Simulation summary

* MgSnN₂, thin (100)-oriented layer, ~9 Å slab cut parallel to the {10-10} planes of the hexagonal parent structure: MGGAC IP 5.0 eV
* TaCuZn₂(110) surface (space group P4mm), slab thickness = 7.9 Å: rev-vdW-DF2 average DOS within approximately ±0.2 eV of the Fermi level 0.572 states/eV per atom
* InGa₂P₃ (space group P2): hybrid DFT (HSE06) calculated widest band gap in the vicinity of the Fermi level 2.028 eV, calculated energy gap between occupied and unoccupied states 2.028 eV
* Ga2PAs (space group Pca21), (110) surface, 9.6 Å film: DFT (r2SCAN) surface energy 0.8 J m-2